DFT results

Crystal & Space group & System & Functional & Remark & Result \\
\hline
isolated neutral Mg–Au atom pair & - & lowest state found, impact parameter b = 0, vs. E$_{cm}$ & scalar-relativistic Hartree-Fock & not checked against measurements & distance of closest approach (at 1000 eV) 0.557 Å; distance of closest approach (at 3000 eV) 0.3853 Å \\
the gas-phase protolysis MoCl5 + HCOOH → Mo(HCOO)Cl4 + HCl & - & - & ωB97M-V//ωB97X-D3(BJ) (ωB97X-V for some structures) & this method missed its lab check on transition metals' reaction enthalpies & reaction enthalpy at 298 K -14.9 kJ/mol; Gibbs energy of reaction at 100 °C and 1 bar -4.2 kJ/mol; Gibbs energy of reaction at 200 °C and 1 bar -1.7 kJ/mol; Gibbs energy of reaction at 300 °C and 1 bar 0.6 kJ/mol; Gibbs energy of reaction at 400 °C and 1 bar 2.7 kJ/mol \\
the reaction NH2* → NH* + H* on Al/Ni-terminated NiAl(110) & - & - & harmonic transition-state theory on optB88-vdW//rev-vdW-DF2 & the same calculation in rev-vdW-DF2 missed its lab check on barriers & log10 of the forward rate constant in s⁻¹ (200 °C) 3.9; log10 of the forward rate constant in s⁻¹ (300 °C) 5.5; log10 of the forward rate constant in s⁻¹ (400 °C) 6.6; log10 of the backward rate constant in s⁻¹ (300 °C, per site at unit coverages) 3.3 \\
clean nickel (111) surface & - & ordered monolayer of the thiol C2H6S (R-SH → RS* + ½ H2, R = ethyl), 1-molecule cell, 3.85 molecules/nm² & r2SCAN+rVV10 on rev-vdW-DF2 geometries & not checked against measurements & reaction energy per molecule (from the uncoated surface and the gas, negative if favourable) -1.91 eV; work function of the uncoated surface 5.01 eV \\
reaction of SiF$_3$-N(SiH$_3$)$_2$ (SiN cluster model) with liquid water to break the Si-N bond & - & pure water, 3 explicit water molecules added, via the associative pathway & LC-ωPBE-D3(BJ)/SMD//B3LYP-D4 & this method missed its lab check; no saddle was found, so a constrained structure stands in for it & Gibbs energy of the first transition state relative to the separated reactants (Si-O forms and H transfer, 25 °C) 32.8 kJ/mol \\
In$_2$O$_3$ in the amorphous phase & - & O atom (bonded to 4 In; 3.68 Å from the defect) at interstitial H (charge +1; as a hydroxyl; nearest metals In at 2.9 Å, In at 2.9 Å, In at 2.9 Å, In at 3.1 Å and In at 3.1 Å) & LAK on r2SCAN geometries & such values missed their lab check; a learned potential made the glass & quadrupole coupling C_Q of ¹⁷O -2.65 MHz \\
CHCHCC(ads) → C$_2$H$_2$(ads) + C2(ads) on mixed-terminated (Al/Rh) RhAl(110) & - & - & rev-vdW-DF2 & this method missed its lab check & activation barrier from the adsorbed reactant 1.47 eV \\
diamond-cubic Ge & Fd-3m & S on Ge's site, neutral, 1e20 defects/cm³, 300 K, relaxation-time approximation & HSE06 (partly with r2SCAN force constants) + T-matrix and Boltzmann transport & the same calculation in r2SCAN missed its lab check; rough, as its electronic state depends on the k-points; the force constants are rough & phonon frequency (below which 50% of the heat is carried) 1.0 THz; phonon mean free path (below which 50% of the heat is carried) 550 nm \\